Calculated properties

ZnPdY (No. 157), Zn-site Ga, 1 in 9 by DFT-PBEsol => ΔE_sub -0.55 eV
Ti2Pt (I4/mmm), Co substituting for Pt, 1 in 9 by MACE-MPA-0 (machine-learned potential) => ΔE_sub 1.54 eV
In₄TlI₅ (No. 12), In-site Hg (site 2 of 2), 1 in 12 by DFT-PBEsol => ΔE_sub 0.86 eV
Cu2TlAlSe4 (I-4), Sn substituting for Al, 1 in 4 by DFT-HSE06 (remark: doubtful: it includes the strain energy of another functional's geometry) => ΔE_sub 2.34 eV
Bi₃TeSe₃ (No. 11), Bi-site Sb (next to 4 Se and 2 Te), 1 in 12 by PET-OMat-S (machine-learned potential) => ΔE_sub 0.23 eV
Ba₃Sb₂O (No. 55), Sb-site Pb (site 2 of 2), 1 in 16 by PET-MAD-S 1.6 (machine-learned potential) => ΔE_sub 1.36 eV
Pb₆SSe₂Te₃ (No. 1), Te-site Sb (site 2 of 3), 1 in 6 by mBEEF (remark: doubtful: it includes the strain energy of another functional's geometry) => ΔE_sub 1.33 eV
PdSrSi₃ (No. 107), Si-site As (5-fold site), 1 in 27 by SevenNet-l3i5 (machine-learned potential) => ΔE_sub -0.08 eV
PbO₂ (No. 62), Pb-site Sn, 1 in 8 by DFT (LDA) (remark: doubtful: it includes the strain energy of another functional's geometry) => ΔE_sub -2.14 eV
A15 Nb3Al (Pm-3n), Ag substituting for Nb, 1 in 24 by DFT-HSE06 => ΔE_sub 0.08 eV
SnPbSeTe (No. 166), Te-site Bi (next to 6 Pb), 1 in 8 by PET-OMat-S (machine-learned potential) => ΔE_sub 1.33 eV
CoFe₇B₄ (No. 38), Fe-site Cr (site 2 of 5), 1 in 21 by DFT-PBEsol => ΔE_sub 0.07 eV
GaIn₂AsSb₂ (No. 119), In-site Zn, 1 in 10 by DFT-PBEsol (remark: doubtful) => ΔE_sub 0.36 eV
Sn₄Al₂Sr₃ (No. 12), Al-site In, 1 in 6 by DFT-r2SCAN => ΔE_sub -0.09 eV
ZrGa2-type Al₂Ti, Al-site Ru (site 1 of 3), 1 in 24 by vdW-DF3-opt1 (remark: doubtful: it includes the strain energy of another functional's geometry) => ΔE_sub -0.16 eV
Al₇La₂Mg (No. 115), Al-site Ga (site 1 of 5), 1 in 28 by DFT-HSE06 => ΔE_sub -0.14 eV